Computed values

At the PBEsol ΔSCF on r²SCAN+rVV10 geometries level, a surface Ni atom (bonded to H and 9 Ni, and to N of the adsorbate; 0.2 Å above the adsorbate-free surface's top heavy atom) beside the adsorbed product of the step NH3 → NH2* + H* (NH3 dissociates at a bond to H) on bare Ni(111) (coverage 1.20 per nm²) (remark: its calibration, in a metal, may not carry over; the product may have lower forms; about the mean of a spin-split line) shows a Ni 2p3/2 binding energy (referenced to the Fermi level, calibrated to one measured line) of 852.24 eV.
According to r²SCAN ΔSCF on r²SCAN+rVV10 geometries, a surface Ni atom (bonded to 5 Si, and to Sn of the adsorbate; level with the adsorbate-free surface's top heavy atom) beside intact adsorbed Sn(NMe2)4 on clean NiSi(010) slab (Miller indices referred to the Pnma cell with b shortest) (coverage 0.44 per nm²) (remark: its lab check passed, but had no case like this; the thin slab distorts; the surface is metastable, as it has a lower form; its calibration, in a metal, may not carry over; at best metastable, as a reacted form is lower) has a Ni 2p3/2 binding energy (referenced to the Fermi level, calibrated to one measured line) of 852.89 eV.